Calculations on the gas-phase dissociative ionization e⁻ + GeEtCl3 → GeCl3 + C2H5⁺ + 2 e⁻ with CCSD(T)//ωB97X-D3(BJ) (remark: not checked against measurements) yield a thermochemical threshold energy at 0 K of 11.45 eV. With r²SCAN+rVV10, we obtain for H at an interstitial site near the interface between the MoS2 monolayer and its amorphous SiO2 overlayer (0.4 Å on the monolayer MoS2 side of interface 2, bonded to 1 oxygen at charge +1 but to 1 sulfur at charge -1) (remark: one site in one model; not converged with the cell's size; the same calculation in HSE06 missed its lab check) a transition level above valence band of monolayer MoS2 (0/-1) of 1.57 eV. With RPBE-D3//r²SCAN+rVV10, we obtain for HNMe2 adsorbed on hydroxylated monoclinic ZrO2(001), with 7.5 bridging OH per nm² (0.93 intact molecules per nm²) (remark: not checked against measurements) an adsorption energy (negative if bound) of -0.90 eV. With r2SCAN, we obtain for substitutional zirconium on an iridium site in a-Ir45Ta55 (averaged over the different sites) (remark: not checked against measurements; a learned potential made the glass; only 2 sites gave a value) a substitution energy (against bulk Zr and bulk Ir) of 1.21 eV. Calculations on the band of the Si-O stretch of O bonded to two Al and Si (one mode per cell) at the reacting site after the step O-H* + Si(nPr)Cl3 → O-Si(nPr)Cl2* + HCl on hydroxylated alpha-Al2O3 (0001) carrying 15.3 × 10¹⁴ bridging OH/cm² (1.4 nm² surface cell) with rev-vdW-DF2 (remark: such values missed their lab check in r2SCAN+rVV10; the product may have lower forms) yield a harmonic wavenumber of 936 cm-1. Calculations on a surface Co atom (bonded to 9 Co, and to C and W of the adsorbate; 0.1 Å above the adsorbate-free surface's top heavy atom; one of 2 alike) beside intact adsorbed W(CO)6 on pristine cobalt (0001) substrate (adsorbed at an areal density of 1.19/nm²) with r²SCAN ΔSCF on r²SCAN+rVV10 geometries (remark: its lab check passed, but had no case like this; at best metastable, as a reacted form is lower; about the mean of a spin-split line) yield a core-level Co 2p3/2 binding-energy shift (relative to the substrate's own line) of 0.08 eV, an initial-state part of the Co 2p3/2 shift (relative to the substrate's own line) of -0.12 eV and a final-state (screening) part of the Co 2p3/2 shift (relative to the substrate's own line) of 0.20 eV. Calculations on the etch step (*Si)SiH2F + H(g) → *Si• + SiH3F(g) (H• breaking the last Si-Si back bond) on H-Si(111) surface with each top Si atom singly terminated (cell area 1.15 nm²) with HSE06-D3(BJ)//r²SCAN+rVV10 with a ωB97M-V cluster correction (remark: not checked against measurements) yield an adsorption energy before reaction (negative if bound) of 0.02 eV, a reaction energy (from the separated reactants to the separated products) of -0.98 eV, a reaction energy (from the separated reactants to the adsorbed products, before desorption) of -1.23 eV and a desorption energy of the gaseous product of 0.25 eV. With r²SCAN+rVV10, we obtain for the etch step (*C)2(*CH)CH + HF(g) → (*C)2(*CH)CF + H2(g) (HF replacing H) on H-terminated diamond(100)-(2×1), one H per dimer atom (cell area 1.01 nm²) a change in the cell's outward dipole (at the transition state, from the surface before the step) of -0.86 e Å and a change in the cell's outward dipole (after the step, with any gaseous product gone, from the surface before the step) of -0.18 e Å.